compound & system & functional & remark & Mg 2p3/2 XPS peak position on a binding-energy scale zeroed at the adsorbate-free surface's vacuum level and calibrated with one measured line [eV] \\
\hline
bare MgO (100) substrate & surface Mg atom (bonded to 4 O, and to 2 F of the adsorbate; 0.2 Å above the adsorbate-free surface's top heavy atom) beside reacted CF2 (split into CO (with O from the slab, on Mg) and 2 × F (on Mg)), adsorbed at a surface density of 0.71 × 10¹⁴ per cm² & r2SCAN ΔSCF on r2SCAN+rVV10 geometries & its lab check passed, but had no case like this; its calibration, in a metal, may not carry over; other products may be lower & 53.61 \\